| Formula | Case | Functional | Remark | Result |
|---|---|---|---|---|
| the gas-phase reaction Ti(CH3CH(CH3)O)4 → TiH(CH3CH(CH3)O)3 + CH3C(CH3)O | - | optB88-vdW//PBE0-D3(BJ) | the same calculation in ωB97M-V missed its lab check on main-group barriers; the saddle lies below the separated products | activation enthalpy at 298 K (one step) 179.6 kJ/mol |
| gas-phase reaction Si(CH3)3(N(CH3)2) + Si(CH3)(OSiH3)3 → Si(CH3)4 + Si(OSiH3)3(N(CH3)2) | second reactant: a molecular model of a methyl; surface modeled: a low-k organosilicate | PW6B95-D3(BJ)//ωB97X-D3(BJ) | not checked against measurements | activation enthalpy at 298 K (from separated reactants, singlet path) 212.0 kJ/mol |
| the gas-phase reaction SiH2I2 + HF → SiH2FI + HI | - | ωB97M(2)//PBE0-D3(BJ) | not checked against measurements; the barrier from the reactants' complex may be much higher | activation enthalpy at 298 K (one step, from separated reactants) 105.8 kJ/mol |
| gas-phase reaction AlH2(NMe2) → AlH3 + MeN=CH2 | - | ωB97M(2)//PBE0-D3(BJ) | not checked against measurements; the saddle lies below the separated products | activation enthalpy at 298 K (one step) 164.9 kJ/mol |
| gas-phase reaction Ti(NMe2)3(NiPr2) → Ti(NHiPr)(NMe2)3 + propene | - | ωB97M-V//PBE0-D3(BJ) | not checked against measurements | activation enthalpy at 298 K (one step) 281.4 kJ/mol; Gibbs energy of activation at 298 K and 1 bar (one step) 283 kJ/mol; Gibbs energy of activation at 500 K and 1 bar (one step) 284 kJ/mol; Gibbs energy of activation at 700 K and 1 bar (one step) 285 kJ/mol |
| gas-phase reaction HF + cyclo[CH2SiH2CH2SiH2] → CH3SiH2CH2SiH2F | second reactant: a molecular model of a carbosilane ring of two Si; surface modeled: a low-k organosilicate | r2SCAN-D4//ωB97X-D3(BJ) | not checked against measurements | activation enthalpy at 298 K (from separated reactants, singlet path) 79.4 kJ/mol |
| the gas-phase abstraction MoF6 + H → MoF5 + HF | - | PBE0-D3(BJ)//ωB97X-D3(BJ) | the same calculation in ωB97M-V missed its lab check on activation energies | activation enthalpy at 298 K (from separated reactants, doublet path) 21.0 kJ/mol |
| the gas-phase oxygen transfer Ir(acac) + N2O → IrO(acac) + N2 | acac: acetylacetonate | PBE0-D3(BJ)//ωB97X-D3(BJ) | the same calculation in ωB97M-V missed its lab check on activation energies; strong spin-orbit coupling is left out | activation enthalpy at 298 K (from separated reactants, singlet path) -67.0 kJ/mol |
| the gas-phase reaction Si(CH3)3(NHSi(CH3)3) + cyclo[NHSiH2NHSiH2] → Si(CH3)3(NHSiH2NHSiH2NHSi(CH3)3) | second reactant: a molecular model of a silazane ring of two Si; surface modeled: silicon nitride | ωB97M-V//ωB97X-D3(BJ) | not checked against measurements; a structure keeps a stray imaginary mode | activation enthalpy at 298 K (from separated reactants, singlet path) 72.3 kJ/mol |
| gas-phase reaction As(OiPr)3 + NH3 → As(NH2)(OiPr)2 + iPrOH | - | ωB97M-V//PBE0-D3(BJ) | not checked against measurements; the barrier from the reactants' complex may be much higher | activation enthalpy at 298 K (one step, from separated reactants) 103.9 kJ/mol; Gibbs energy of activation at 298 K and 1 bar (one step, from separated reactants) 151 kJ/mol; Gibbs energy of activation at 500 K and 1 bar (one step, from separated reactants) 183 kJ/mol; Gibbs energy of activation at 700 K and 1 bar (one step, from separated reactants) 215 kJ/mol |
| gas-phase reaction SiF2(CH3)2 → SiF2CH2 + CH4 | - | ωB97M-V//PBE0-D3(BJ) | this method missed its lab check on main-group barriers | activation enthalpy at 298 K (one step) 385.2 kJ/mol |
| gas-phase reaction MoI3 + NH3 → MoI2(NH2) + HI | - | ωB97M(2)//PBE0-D3(BJ) | not checked against measurements; the barrier from the reactants' complex may be much higher | activation enthalpy at 298 K (one step, from separated reactants) 74.8 kJ/mol |